[HSE06 hybrid DFT] Mo4W3Ta (Pmmm): formation energy from the elements = -0.09 eV/atom
[mBEEF] Ga3ZnSr2 (Pmm2) (remark: doubtful: it includes the strain energy of another functional's geometry): formation energy from the elements = -0.45 eV/atom